According to r²SCAN+rVV10, Bi2CuSnSe5 [Cmc2_1] has a cell volume per atom of 25.7 Å3/atom.

At the r2SCAN level, RhPdGaAl [P4mm] shows a resistivity–mean free path product along the worst axis of 13.7 ×10⁻¹⁶ Ω m².

At the r2SCAN level, CsAlAs2O7 [P-1] shows a m_e* (9° from [110]) of 0.45 m_0, a m_e* (18° from [011]) of 0.49 m_0 and a m_e* (17° from [1−11]) of 0.56 m_0.

According to r²SCAN+rVV10, Rb2LiGeBr5 [Cmc2_1] has a heat of formation of -1.47 eV atom⁻¹.